DFT results

According to r2SCAN, tetragonal Co6Ge2C (P4/mmm, tetragonal) has a 450 nm reflectance of 50 %, a 550 nm reflectance of 53 %, a 633 nm reflectance of 54 % and a 650 nm reflectance of 54 %.

According to r2SCAN, Nb12Au3Al (Pmmm) has a 450 nm reflectance of 61 %, a 550 nm reflectance of 63 %, a 633 nm reflectance of 65 % and a 650 nm reflectance of 65 %.

At the r2SCAN+rVV10 level, orthorhombic Sn3SbTe2 (Immm, orthorhombic) shows a 450 nm reflectance of 77 %, a 550 nm reflectance of 73 %, a 633 nm reflectance of 75 % and a 650 nm reflectance of 75 %.

At the r2SCAN level, tetragonal InMgCa (P4/nmm, tetragonal) shows a 450 nm reflectance of 55 %, a 550 nm reflectance of 71 %, a 633 nm reflectance of 71 % and a 650 nm reflectance of 70 %.

At the r2SCAN level, orthorhombic CrW2 (Cmcm, orthorhombic) shows a 450 nm reflectance of 58 %, a 550 nm reflectance of 57 %, a 633 nm reflectance of 58 % and a 650 nm reflectance of 58 %.

At the r2SCAN level, tetragonal Ga3Pt4HfSr2 (P-4m2, tetragonal) shows a 450 nm reflectance of 46 %, a 550 nm reflectance of 43 %, a 633 nm reflectance of 57 % and a 650 nm reflectance of 59 %.

According to r2SCAN, tetragonal AuV2TiN (P4/mmm, tetragonal) has a 450 nm reflectance of 54 %, a 550 nm reflectance of 55 %, a 633 nm reflectance of 54 % and a 650 nm reflectance of 54 %.

According to r2SCAN, tetragonal Ag2EuSrS2F2 (P4mm, tetragonal) has a 450 nm reflectance of 19 %, a 550 nm reflectance of 18 %, a 633 nm reflectance of 17 % and a 650 nm reflectance of 17 %.

According to r2SCAN, Pt5GaBi (P4/mmm) has a 450 nm reflectance of 62 %, a 550 nm reflectance of 66 %, a 633 nm reflectance of 64 % and a 650 nm reflectance of 64 %.

At the r2SCAN level, Li4Rh2TlIn (P-4m2) shows a 450 nm reflectance of 53 %, a 550 nm reflectance of 63 %, a 633 nm reflectance of 67 % and a 650 nm reflectance of 68 %.

According to r2SCAN, tetragonal Zn5Ni2 (P4/mbm, tetragonal) has a 450 nm reflectance of 53 %, a 550 nm reflectance of 48 %, a 633 nm reflectance of 42 % and a 650 nm reflectance of 42 %.

According to r2SCAN+rVV10, La2GeAs (Cmcm) has a 450 nm reflectance of 39 %, a 550 nm reflectance of 38 %, a 633 nm reflectance of 37 % and a 650 nm reflectance of 37 %.

At the r2SCAN+rVV10 level, Y5SnTe4 (I4/m) shows a 450 nm reflectance of 30 %, a 550 nm reflectance of 34 %, a 633 nm reflectance of 30 % and a 650 nm reflectance of 29 %.

At the r2SCAN level, tetragonal AuRh2Sc3 (P4/mmm, tetragonal) shows a 450 nm reflectance of 29 %, a 550 nm reflectance of 41 %, a 633 nm reflectance of 56 % and a 650 nm reflectance of 59 %.

According to r2SCAN, tetragonal Pd3RhLa2As4 (P-4m2, tetragonal) has a 450 nm reflectance of 46 %, a 550 nm reflectance of 45 %, a 633 nm reflectance of 43 % and a 650 nm reflectance of 44 %.

At the r2SCAN level, Y2Ga3Al3 (R-3m) shows a 450 nm reflectance of 66 %, a 550 nm reflectance of 65 %, a 633 nm reflectance of 67 % and a 650 nm reflectance of 67 %.

According to r2SCAN+rVV10, tetragonal SnAu3Ba2Sb4 (P-4m2, tetragonal) has a 450 nm reflectance of 52 %, a 550 nm reflectance of 52 %, a 633 nm reflectance of 53 % and a 650 nm reflectance of 53 %.

According to r2SCAN, orthorhombic Al4Ag4La3 (Immm, orthorhombic) has a 450 nm reflectance of 46 %, a 550 nm reflectance of 50 %, a 633 nm reflectance of 50 % and a 650 nm reflectance of 50 %.

According to r2SCAN, orthorhombic Zn8Ag3La3 (Immm, orthorhombic) has a 450 nm reflectance of 61 %, a 550 nm reflectance of 63 %, a 633 nm reflectance of 64 % and a 650 nm reflectance of 64 %.

At the r2SCAN level, hexagonal Rh3Y (P6_3/mmc, hexagonal) shows a 450 nm reflectance of 60 %, a 550 nm reflectance of 67 %, a 633 nm reflectance of 68 % and a 650 nm reflectance of 68 %.

At the r2SCAN level, tetragonal Ga3Lu5O (I4/mcm, tetragonal) shows a 450 nm reflectance of 47 %, a 550 nm reflectance of 59 %, a 633 nm reflectance of 62 % and a 650 nm reflectance of 62 %.

According to r2SCAN, tetragonal Ni2CaSb2 (P4/nmm, tetragonal) has a 450 nm reflectance of 35 %, a 550 nm reflectance of 37 %, a 633 nm reflectance of 44 % and a 650 nm reflectance of 47 %.

At the r2SCAN level, monoclinic Au2Cu3Sc4 (C2/m, monoclinic) shows a 450 nm reflectance of 40 %, a 550 nm reflectance of 43 %, a 633 nm reflectance of 54 % and a 650 nm reflectance of 55 %.

At the r2SCAN level, cubic IrLu2Li (Fm-3m, cubic) shows a 450 nm reflectance of 37 %, a 550 nm reflectance of 37 %, a 633 nm reflectance of 38 % and a 650 nm reflectance of 41 %.

According to r2SCAN, LaNiAl4 (Pmma) has a 450 nm reflectance of 59 %, a 550 nm reflectance of 62 %, a 633 nm reflectance of 60 % and a 650 nm reflectance of 60 %.

At the r2SCAN level, tetragonal AuNb (P4/mmm, tetragonal) shows a 450 nm reflectance of 51 %, a 550 nm reflectance of 57 %, a 633 nm reflectance of 59 % and a 650 nm reflectance of 59 %.

At the r2SCAN level, tetragonal ordered Mg0.5Zn2.5Ti2 (P4/mmm, tetragonal) shows a 450 nm reflectance of 56 %, a 550 nm reflectance of 51 %, a 633 nm reflectance of 54 % and a 650 nm reflectance of 55 %.

According to r2SCAN, Y4Rh2Pd (I-42d) has a 450 nm reflectance of 52 %, a 550 nm reflectance of 56 %, a 633 nm reflectance of 57 % and a 650 nm reflectance of 56 %.

At the r2SCAN+rVV10 level, SrCdBi2 (I4/mmm) shows a 450 nm reflectance of 56 %, a 550 nm reflectance of 44 %, a 633 nm reflectance of 41 % and a 650 nm reflectance of 39 %.

According to r2SCAN, tetragonal Ga2Pd5Y (I4/mmm, tetragonal) has a 450 nm reflectance of 52 %, a 550 nm reflectance of 47 %, a 633 nm reflectance of 49 % and a 650 nm reflectance of 49 %.

At the r2SCAN level, tetragonal AuVTi2C (P4/mmm, tetragonal) shows a 450 nm reflectance of 49 %, a 550 nm reflectance of 53 %, a 633 nm reflectance of 51 % and a 650 nm reflectance of 51 %.

At the r2SCAN+rVV10 level, monoclinic Bi2Ga3Ba2 (C2/m, monoclinic) shows a 450 nm reflectance of 49 %, a 550 nm reflectance of 47 %, a 633 nm reflectance of 47 % and a 650 nm reflectance of 48 %.